Relaxed structures from a DFT study of Sn on Ga's site next to a vacancy of O in Ga2O3 (C2/m)

They can include metastable forms and reference structures, such as a clean host or a free molecule. Learned potentials proposed many of the starting structures, and made any amorphous part.

A periodic cell (Ga67O101Sn, charge +2, net moment 1 μB), relaxed in HSE06:
169
Lattice="-3.3507 -4.5598 -11.2842 -1.3888 -12.1593 5.641 -10.8679 6.0797 -5.6454" pbc="T T T"
Ga -13.507 1.533 -15.28
O -13.065 -4.562 -13.458
O -13.061 -1.486 -13.523
O -13.035 1.549 -13.505
Ga -10.131 -3.032 -13.012
Ga -10.181 -0.017 -12.957
O -9.178 -1.518 -12.667
O -9.209 -4.565 -12.621
Ga -13.416 -2.984 -12.398
Ga -13.395 0.028 -12.353
Ga -13.433 -6.078 -12.3
O -11.509 -2.989 -11.736
O -11.518 0.008 -11.654
O -11.48 -6.084 -11.556
O -5.396 -4.553 -11.634
O -13.507 -7.551 -10.861
O -7.45 -6.077 -10.918
O -13.504 -4.62 -10.852
O -7.46 -3.052 -10.912
O -13.556 -1.531 -10.941
Ga -11.611 -7.785 -10.471
Ga -11.615 -4.38 -10.463
Ga -11.682 -10.708 -10.256
Ga -5.547 -6.07 -10.23
Ga -5.558 -3.037 -10.229
Ga -11.69 -1.454 -10.242
Ga -11.68 1.537 -10.24
O -9.826 -7.583 -9.868
O -3.634 -6.06 -9.924
O -9.829 -4.578 -9.862
O -9.783 -1.519 -9.924
O -9.774 1.518 -9.924
Ga -8.791 -9.124 -9.623
Ga -8.773 -6.08 -9.637
Ga -8.795 -3.036 -9.618
Ga -8.783 -0.001 -9.629
O -12.036 -12.185 -9.09
O -12.005 -9.124 -9.132
O -5.89 -7.587 -9.074
O -5.893 -4.552 -9.073
O -12.005 -3.039 -9.122
O -5.906 -1.519 -9.08
O -12.04 0.025 -9.075
O -12.037 3.04 -9.069
O -8.319 -12.156 -7.854
O -8.341 -9.113 -7.853
O -8.374 -6.081 -7.855
O -8.331 -0.009 -7.853
O -8.353 -3.046 -7.845
Sn -11.744 -6.078 -7.476
Ga -5.443 -13.669 -7.285
Ga -5.442 -10.631 -7.3
Ga -11.595 -9.177 -7.336
Ga -5.418 -7.584 -7.307
Ga -5.41 -4.544 -7.308
Ga -11.596 -2.98 -7.326
Ga -5.454 -1.521 -7.309
Ga -11.574 0.029 -7.3
Ga -11.568 3.048 -7.294
O -4.456 -12.151 -6.981
O -10.581 -10.658 -7.037
O -4.443 -9.115 -7
O -10.613 -7.63 -7.046
O -4.43 -6.066 -7.017
O -10.614 -4.528 -7.031
O -4.422 -3.016 -7.029
O -10.591 -1.495 -7.022
O -10.577 1.534 -7.012
O -10.575 4.565 -7.023
Ga -8.662 -13.672 -6.689
Ga -8.667 -10.643 -6.694
Ga -8.644 -7.605 -6.689
Ga -8.643 -4.56 -6.686
Ga -2.52 -3.028 -6.681
Ga -8.681 -1.518 -6.688
Ga -8.667 1.515 -6.706
O -6.785 -13.683 -5.995
O -6.78 -10.632 -6.004
O -12.905 -9.114 -6.011
O -6.765 -7.595 -6.016
O -6.766 -4.562 -6.024
O -6.784 -1.532 -6.004
O -6.781 1.511 -6.021
O -12.947 -6.073 -5.917
O -8.833 -12.157 -5.287
O -8.836 -9.107 -5.302
O -8.837 -6.084 -5.312
O -2.695 -4.551 -5.288
O -8.839 -3.053 -5.285
O -2.712 -1.518 -5.269
O -8.833 -0.011 -5.28
O -8.827 3.041 -5.306
Ga -6.945 -12.16 -4.595
Ga -6.933 -9.129 -4.603
Ga -6.922 -6.096 -4.618
Ga -6.94 -3.047 -4.612
Ga -6.949 -0.015 -4.613
Ga -6.942 3.023 -4.625
Ga -13.085 -7.604 -4.543
O -5.017 -15.181 -4.261
O -5.024 -12.16 -4.251
O -5.01 -9.136 -4.262
O -11.168 -7.604 -4.297
O -5.014 -6.091 -4.274
O -11.158 -4.554 -4.263
O -5.035 -3.052 -4.267
O -11.154 -1.516 -4.251
O -5.039 -0.005 -4.27
O -11.153 1.523 -4.255
Ga -4.033 -13.673 -3.956
Ga -4.033 -10.646 -3.953
Ga -10.173 -9.122 -3.999
Ga -4.025 -7.609 -3.983
Ga -10.177 -6.087 -4.013
Ga -4.031 -4.567 -3.985
Ga -10.166 -3.034 -3.968
Ga -4.06 -1.528 -3.968
Ga -10.164 0.003 -3.968
Ga -10.169 3.055 -4.015
O -7.27 -7.609 -3.454
O -7.284 -4.577 -3.473
O -7.289 1.509 -3.469
O -7.289 -10.64 -3.449
O -7.292 -1.533 -3.431
O -3.477 -13.623 -2.194
O -3.478 -10.687 -2.191
O -9.708 -9.13 -2.229
O -3.548 -7.618 -2.21
O -9.717 -6.106 -2.242
O -3.597 -4.563 -2.202
O -9.716 -3.034 -2.176
O -3.61 -1.522 -2.193
O -3.606 1.518 -2.199
Ga -6.84 -10.64 -1.677
Ga -6.808 -7.624 -1.68
Ga -6.769 -4.596 -1.731
Ga -6.812 -1.532 -1.67
O -5.847 -12.16 -1.387
O -5.81 -9.144 -1.397
O -5.814 -6.11 -1.387
O -11.966 -4.55 -1.36
O -5.855 -3.056 -1.339
Ga -10.052 -7.622 -1.077
Ga -10.069 -4.609 -1.112
Ga -3.99 -12.154 -0.976
Ga -3.909 -9.119 -1.034
Ga -3.911 -6.091 -1.05
Ga -3.922 -3.048 -1.041
Ga -3.927 0.003 -1.039
O -8.152 -4.619 -0.458
O -2.034 -9.117 -0.352
O -8.158 -7.616 -0.385
O -2.041 -6.067 -0.352
O -2.042 -3.033 -0.353
O -10.205 -6.07 0.335
O -4.099 -10.633 0.373
O -4.083 -7.599 0.362
O -4.102 -4.544 0.371
Ga -2.211 -10.614 1.104
Ga -2.198 -7.583 1.058
Ga -2.203 -4.549 1.057
O -6.424 -9.117 1.36
O -6.426 -6.081 1.355
Ga -5.449 -10.638 1.668
Ga -5.428 -7.6 1.657
O -2.557 -12.149 2.235
O -2.546 -9.1 2.225
O -2.542 -6.068 2.213
Ga -2.089 -12.156 4.005
